Task: estimate the rev-vdW-DF2 result for the reaction Ru(EtCp)2(g) + AlH3(N(CH3)3)(g) → RuAl(s) + 23/18 EtCpH(g) + 1/18 N(CH3)3(g) + 17/18 CH3NCH2(g) + 3 C2H4(g) (EtCpH: 1-ethylcyclopentadiene) (remark: this method missed its lab check, putting depositions too far uphill).
Answer: electronic reaction energy ΔEr 1.24 eV, reaction free energy ΔG(T = 200 °C, pi = 1 bar for each gas) -1.57 eV, reaction free energy ΔG(T = 300 °C, pi = 1 bar for each gas) -2.14 eV and reaction free energy ΔG(T = 400 °C, pi = 1 bar for each gas) -2.70 eV

Q: What does rev-vdW-DF2 give for the reaction MoH2Cp2(g) + 7 NH3(g) → MoN(s) + 2 C2H2(g) + 6 HCN(g) + 23/2 H2(g) (remark: this method missed its lab check, putting depositions too far uphill)?
A: The electronic reaction energy ΔEr is 16.18 eV, the reaction free energy ΔG(T = 200 °C, pi = 1 bar for each gas) is 6.05 eV, the reaction free energy ΔG(T = 300 °C, pi = 1 bar for each gas) is 4.48 eV and the reaction free energy ΔG(T = 400 °C, pi = 1 bar for each gas) is 2.89 eV.

Q: What does RPBE//rev-vdW-DF2 give for the reaction 2 Zn(C2H5)2(g) + WO2Cl2(g) → W(s) + 2 Zn(C2H5)Cl(g) + C2H4(g) + 2 CO(g) + 3 H2(g) (remark: this method missed its lab check, putting depositions too far uphill)?
A: The electronic reaction energy ΔEr is 3.60 eV, the reaction free energy ΔG(T = 200 °C, pi = 1 bar for each gas) is -0.25 eV, the reaction free energy ΔG(T = 300 °C, pi = 1 bar for each gas) is -0.90 eV and the reaction free energy ΔG(T = 400 °C, pi = 1 bar for each gas) is -1.56 eV.

Task: estimate the rev-vdW-DF2 result for the net deposition reaction ScBr3 (g) + 5⁄2 SiH3Cl (g) -> ScSi (s) + 3⁄2 SiBr2 (g) + 5⁄2 H2 (g) + 5⁄2 HCl (g) (remark: this method missed its lab check, putting depositions too far uphill).
Answer: electronic reaction energy ΔEr 4.00 eV, reaction free energy ΔG(T = 200 °C, pi = 1 bar for each gas) 2.24 eV, reaction free energy ΔG(T = 300 °C, pi = 1 bar for each gas) 1.91 eV and reaction free energy ΔG(T = 400 °C, pi = 1 bar for each gas) 1.57 eV

Task: estimate the r2SCAN+rVV10//rev-vdW-DF2 result for the reaction 5 Ti(CH3)2Cp2(g) + 6 SiH3Cl(g) → Ti5Si3(s) + 10 CpH(g) + 3 SiH2Cl2(g) + 5 C2H4(g) + 6 H2(g) (remark: this method missed its lab check, putting depositions too far uphill).
Answer: electronic reaction energy ΔEr 9.56 eV, reaction free energy ΔG(T = 200 °C, pi = 1 bar for each gas) 0.04 eV, reaction free energy ΔG(T = 300 °C, pi = 1 bar for each gas) -1.79 eV and reaction free energy ΔG(T = 400 °C, pi = 1 bar for each gas) -3.58 eV

Q: What does optB88-vdW//rev-vdW-DF2 give for the reaction TiI4(g) + 6 SiHCl3(g) → TiSi2(s) + 4 SiCl3I(g) + 6 HCl(g) (remark: this method missed its lab check, putting depositions too far uphill)?
A: The electronic reaction energy ΔEr is 5.66 eV, the reaction free energy ΔG(T = 200 °C, pi = 1 bar for each gas) is 3.88 eV, the reaction free energy ΔG(T = 300 °C, pi = 1 bar for each gas) is 3.53 eV and the reaction free energy ΔG(T = 400 °C, pi = 1 bar for each gas) is 3.18 eV.

Q: What does optB88-vdW//rev-vdW-DF2 give for the reaction Cu(hfac)(vtms)(g) + 21/16 O2(g) → Cu(s) + vtms(g) + 5/4 CF4(g) + 7/8 CO2(g) + 23/8 CO(g) + HF(g) (hfac: hexafluoroacetylacetonate, vtms: vinyltrimethylsilane, SiC5H12) (remark: this method missed its lab check, putting depositions too far uphill)?
A: The electronic reaction energy ΔEr is -3.45 eV, the reaction free energy ΔG(T = 200 °C, pi = 1 bar for each gas) is -7.27 eV, the reaction free energy ΔG(T = 300 °C, pi = 1 bar for each gas) is -8.01 eV and the reaction free energy ΔG(T = 400 °C, pi = 1 bar for each gas) is -8.73 eV.

Task: estimate the RPBE//rev-vdW-DF2 result for the reaction Cu(hfac)(cod)(g) + 1/2 [AlI3]2(g) + 10 H2(g) → CuAl(s) + cod(g) + CH3CCH(g) + C2H4(g) + 2 H2O(g) + 6 HF(g) + 3 HI(g) (cod: 1,5-cyclooctadiene, hfac: hexafluoroacetylacetonate) (remark: this method missed its lab check, putting depositions too far uphill).
Answer: electronic reaction energy ΔEr -1.63 eV, reaction free energy ΔG(T = 200 °C, pi = 1 bar for each gas) -3.61 eV, reaction free energy ΔG(T = 300 °C, pi = 1 bar for each gas) -4.23 eV and reaction free energy ΔG(T = 400 °C, pi = 1 bar for each gas) -4.81 eV

Task: estimate the optB88-vdW//rev-vdW-DF2 result for MoSi2(s) formation via Mo(PF3)6(g) + 4 Si2Cl6(g) → MoSi2(s) + 6 SiCl4(g) + 6 PF3(g) (remark: this method missed its lab check, putting depositions too far uphill).
Answer: electronic reaction energy ΔEr 1.88 eV, reaction free energy ΔG(T = 200 °C, pi = 1 bar for each gas) -3.59 eV, reaction free energy ΔG(T = 300 °C, pi = 1 bar for each gas) -4.61 eV and reaction free energy ΔG(T = 400 °C, pi = 1 bar for each gas) -5.60 eV

Task: estimate the r2SCAN+rVV10//rev-vdW-DF2 result for the reaction Pt(acac)2(g) + 3/2 SiH(CH3)3(g) → Pt(s) + 3/2 SiH3OC(CH3)(CHC(CH3)(O))(g) + 1/2 CH3C(CH2)OH(g) + 5/2 C2H4(g) + 1/2 HCHO(g) (acac: acetylacetonate) (remark: this method missed its lab check, putting depositions too far uphill).
Answer: electronic reaction energy ΔEr 3.61 eV, reaction free energy ΔG(T = 200 °C, pi = 1 bar for each gas) 1.41 eV, reaction free energy ΔG(T = 300 °C, pi = 1 bar for each gas) 1.02 eV and reaction free energy ΔG(T = 400 °C, pi = 1 bar for each gas) 0.63 eV

Task: estimate the RPBE//rev-vdW-DF2 result for the overall reaction ZrCl4(g) + (4/3) Si3H8(g) = ZrSi2(s) + 2 SiCl2(g) + (16/3) H2(g) (remark: this method missed its lab check, putting depositions too far uphill).
Answer: electronic reaction energy ΔEr 3.17 eV, reaction free energy ΔG(T = 200 °C, pi = 1 bar for each gas) 0.28 eV, reaction free energy ΔG(T = 300 °C, pi = 1 bar for each gas) -0.25 eV and reaction free energy ΔG(T = 400 °C, pi = 1 bar for each gas) -0.79 eV

Q: What does rev-vdW-DF2 give for the reaction Ni(CH2CHCH2)Cp(g) + 2 SiH3CH3(g) → NiSi2(s) + CpH(g) + 3/2 C2H2(g) + 7/2 H2(g) + 2 CH3(g) (remark: this method missed its lab check, putting depositions too far uphill)?
A: The electronic reaction energy ΔEr is 5.94 eV, the reaction free energy ΔG(T = 200 °C, pi = 1 bar for each gas) is 2.26 eV, the reaction free energy ΔG(T = 300 °C, pi = 1 bar for each gas) is 1.61 eV and the reaction free energy ΔG(T = 400 °C, pi = 1 bar for each gas) is 0.95 eV.